Computed values

gaseous CoCp(thf) (name: (cyclopentadienyl)(tetrahydrofuran)cobalt) was studied in ωB97X-D3(BJ), where its distance from the Co centre to the nearest ligand C atom equals 2.112 Å, its maximum centre-to-ligand Co–C distance equals 2.173 Å, its interatomic distance d(Co-O) equals 2.017 Å and its Cp(centroid)–Co–O equals 154 °.